r2SCAN+rVV10 predicts that Nb_6 cluster on monolayer WSe2 (lowest form found, unreacted with the surface) (remark: this method missed its lab check; the intact adatom is only metastable) has an average adatom–adatom binding energy per atom of the cluster, isolated-adatom reference (positive = attractive) of 2.58 eV.

DFT-PBEsol gives a 6-atom In cluster on the β-Si3N4(10-10) surface terminated by 4.5 NH2 and 4.5 NH per nm² (lowest form found, unreacted with the surface) (remark: the same calculation in r2SCAN+rVV10 missed its lab check) an average adatom–adatom binding energy per atom of the cluster, isolated-adatom reference (positive = attractive) of 1.16 eV, a detachment energy of one atom to an isolated adatom of 1.90 eV, a cluster binding energy per atom with respect to atoms in vacuum (> 0 if bound) of 1.92 eV, an energy cost of dividing into two surface-bound clusters with 4 and 2 atoms of 1.99 eV and an energy cost of dividing into two surface-bound clusters with 3 and 3 atoms of 2.30 eV.

r2SCAN+rVV10 gives a 3-atom Sn cluster on Si(100)-(2×1):H with one H on each dimer atom (lowest form found, unreacted with the surface) (remark: this method missed its lab check; the intact adatom is only metastable; rests on an intact structure that is metastable against reacting with the surface; the heaped form may be barely stable, or a saddle) an average adatom–adatom binding energy per atom of the cluster, isolated-adatom reference (positive = attractive) of 1.10 eV and a detachment energy of one atom to an isolated adatom of 1.51 eV.

r2SCAN+rVV10 gives a 4-atom Al cluster on the bare, p(2×2)-reconstructed Ge(100) surface with buckled dimers (lowest form found, unreacted with the surface) (remark: this method missed its lab check; the intact adatom is only metastable) an average adatom–adatom binding energy per atom of the cluster, isolated-adatom reference (positive = attractive) of 0.48 eV.

DFT-PBEsol gives adsorbed In cluster of size n = 2 on Rh(111) (lowest form found, unreacted with the surface) (remark: the same calculation in r2SCAN+rVV10 missed its lab check) an average adatom–adatom binding energy per atom of the cluster, isolated-adatom reference (positive = attractive) of 0.03 eV, a detachment energy of one atom to an isolated adatom of 0.06 eV and a cluster binding energy per atom with respect to atoms in vacuum (> 0 if bound) of 3.73 eV.

HSE06+D3(BJ)//r2SCAN+rVV10 gives a 4-atom Co cluster on the bare α-MoO3(010) surface (lowest form found, unreacted with the surface) (remark: the same calculation in r2SCAN+rVV10 missed its lab check; an atom lies within the surface; may include a change of the surface itself; includes the cost of raising sunken adatoms to the surface; the program warned about an electronic state) an average adatom–adatom binding energy per atom of the cluster, isolated-adatom reference (positive = attractive) of -0.62 eV.

RPBE predicts that adsorbed Mg cluster of size n = 6 on Ti(0001) (lowest form found, unreacted with the surface) (remark: the same calculation in r2SCAN+rVV10 missed its lab check; a larger cell may hold a lower, longer shape; the slab's magnetism may be an artefact) has an average adatom–adatom binding energy per atom of the cluster, isolated-adatom reference (positive = attractive) of 0.00 eV, a detachment energy of one atom to an isolated adatom of 0.07 eV, an E_f/atom, referenced to the bulk metal of -0.30 eV, a cluster binding energy per atom with respect to atoms in vacuum (> 0 if bound) of 1.63 eV, an energy cost of dividing into two surface-bound clusters with 4 and 2 atoms of 0.07 eV and an energy cost of dividing into two surface-bound clusters with 3 and 3 atoms of 0.04 eV.

HSE06+D3(BJ)//r2SCAN+rVV10 gives Pd_2 on low-temperature (α) cristobalite SiO2(101), 4.9 F·nm⁻² (lowest form found, unreacted with the surface) (remark: the same calculation in r2SCAN+rVV10 missed its lab check; an atom lies within the surface) an average adatom–adatom binding energy per atom of the cluster, isolated-adatom reference (positive = attractive) of 0.35 eV and a detachment energy of one atom to an isolated adatom of 0.70 eV.

RPBE predicts that Mn3 cluster adsorbed on the bare WC(0001) surface with W termination (lowest form found, unreacted with the surface) (remark: the same calculation in r2SCAN+rVV10 missed its lab check) has an average adatom–adatom binding energy per atom of the cluster, isolated-adatom reference (positive = attractive) of 0.32 eV, a detachment energy of one atom to an isolated adatom of 0.78 eV and a cluster binding energy per atom with respect to atoms in vacuum (> 0 if bound) of 2.88 eV.

HSE06+D3(BJ)//r2SCAN+rVV10 gives a supported 6-atom Bi cluster on hydroxylated m-HfO2(-111) bearing 2.3 terminal and 2.3 bridging OH groups per square nanometre (lowest form found, unreacted with the surface) (remark: the same calculation in r2SCAN+rVV10 missed its lab check) an average adatom–adatom binding energy per atom of the cluster, isolated-adatom reference (positive = attractive) of 1.46 eV, a cluster binding energy per atom with respect to atoms in vacuum (> 0 if bound) of 2.35 eV and an energy cost of dividing into two surface-bound clusters with 4 and 2 atoms of 0.69 eV.

DFT-PBEsol predicts that In_6 cluster on the clean InP(110) surface (lowest form found, unreacted with the surface) (remark: the same calculation in r2SCAN+rVV10 missed its lab check; the flat form isn't level) has an average adatom–adatom binding energy per atom of the cluster, isolated-adatom reference (positive = attractive) of 0.41 eV, a detachment energy of one atom to an isolated adatom of 0.67 eV, a cluster binding energy per atom with respect to atoms in vacuum (> 0 if bound) of 2.53 eV, an energy cost of dividing into two surface-bound clusters with 4 and 2 atoms of 0.84 eV and an energy cost of dividing into two surface-bound clusters with 3 and 3 atoms of 0.83 eV.

HSE06+D3(BJ)//r2SCAN+rVV10 predicts that In4 adsorbed on clean wurtzite ZnO(10-10) (lowest form found, unreacted with the surface) (remark: the same calculation in r2SCAN+rVV10 missed its lab check; the program warned about an electronic state) has an average adatom–adatom binding energy per atom of the cluster, isolated-adatom reference (positive = attractive) of 0.32 eV.

DFT-PBEsol predicts that a supported Re cluster (3 atoms) on clean TiO2(110) in the rutile structure (lowest form found, unreacted with the surface) (remark: the same calculation in r2SCAN+rVV10 missed its lab check; rests on an intact structure that is metastable against reacting with the surface; depends on the slab's thickness) has an average adatom–adatom binding energy per atom of the cluster, isolated-adatom reference (positive = attractive) of 1.92 eV and a detachment energy of one atom to an isolated adatom of 2.67 eV.

r2SCAN+rVV10 gives Pd_2 on ML 1T-HfS2 (lowest form found, unreacted with the surface) (remark: this method missed its lab check; rests on an intact structure that is metastable against reacting with the surface) an average adatom–adatom binding energy per atom of the cluster, isolated-adatom reference (positive = attractive) of -0.28 eV, a detachment energy of one atom to an isolated adatom of -0.57 eV and a cluster binding energy per atom with respect to atoms in vacuum (> 0 if bound) of 3.39 eV.

RPBE predicts that Zn_5/NH-TiN(111) (full NH layer on the next N sites) (lowest form found, unreacted with the surface) (remark: the same calculation in r2SCAN+rVV10 missed its lab check; an idealized termination) has an average adatom–adatom binding energy per atom of the cluster, isolated-adatom reference (positive = attractive) of 0.09 eV, a detachment energy of one atom to an isolated adatom of -0.05 eV, an E_f/atom, referenced to the bulk metal of 0.65 eV and a cluster binding energy per atom with respect to atoms in vacuum (> 0 if bound) of 0.09 eV.

DFT-PBEsol predicts that Fe_5 on ML 1T-PtSe2 (lowest form found, unreacted with the surface) (remark: the same calculation in r2SCAN+rVV10 missed its lab check; rests on an intact structure that is metastable against reacting with the surface) has an average adatom–adatom binding energy per atom of the cluster, isolated-adatom reference (positive = attractive) of 0.84 eV, a detachment energy of one atom to an isolated adatom of 1.16 eV, an E_f/atom, referenced to the bulk metal of 1.98 eV and a cluster binding energy per atom with respect to atoms in vacuum (> 0 if bound) of 3.67 eV.

r2SCAN+rVV10 gives Ni_5 cluster on monolayer MoTe2 (lowest form found, unreacted with the surface) (remark: this method missed its lab check; an atom lies within the surface; includes the cost of raising sunken adatoms to the surface; rests on an intact structure that is metastable against reacting with the surface) an average adatom–adatom binding energy per atom of the cluster, isolated-adatom reference (positive = attractive) of -0.75 eV and a detachment energy of one atom to an isolated adatom of -2.94 eV.

RPBE gives Mg_5 cluster on the clean ZrN(100) surface (lowest form found, unreacted with the surface) (remark: the same calculation in r2SCAN+rVV10 missed its lab check; a larger cell may hold a lower, longer shape) an average adatom–adatom binding energy per atom of the cluster, isolated-adatom reference (positive = attractive) of 0.44 eV, an E_f/atom, referenced to the bulk metal of 0.29 eV, a cluster binding energy per atom with respect to atoms in vacuum (> 0 if bound) of 1.05 eV and an energy cost of dividing into two surface-bound clusters with 3 and 2 atoms of 0.95 eV.

RPBE gives a 3-atom Sb cluster on bare RuAl(110) (lowest form found, unreacted with the surface) (remark: the same calculation in r2SCAN+rVV10 missed its lab check) an average adatom–adatom binding energy per atom of the cluster, isolated-adatom reference (positive = attractive) of 0.00 eV, a detachment energy of one atom to an isolated adatom of -0.04 eV and a cluster binding energy per atom with respect to atoms in vacuum (> 0 if bound) of 3.59 eV.

r2SCAN+rVV10 predicts that Cu_4 cluster on the clean GaAs(110) surface (lowest form found, unreacted with the surface) (remark: this method missed its lab check; an atom lies within the surface; the intact adatom is only metastable; rests on an intact structure that is metastable against reacting with the surface) has an average adatom–adatom binding energy per atom of the cluster, isolated-adatom reference (positive = attractive) of 0.68 eV.

r2SCAN+rVV10 gives Re_2 cluster on monolayer MoSe2 (lowest form found, unreacted with the surface) (remark: this method missed its lab check; rests on an intact structure that is metastable against reacting with the surface) an average adatom–adatom binding energy per atom of the cluster, isolated-adatom reference (positive = attractive) of 1.50 eV, a detachment energy of one atom to an isolated adatom of 3.00 eV, an E_f/atom, referenced to the bulk metal of 5.17 eV and a cluster binding energy per atom with respect to atoms in vacuum (> 0 if bound) of 2.79 eV.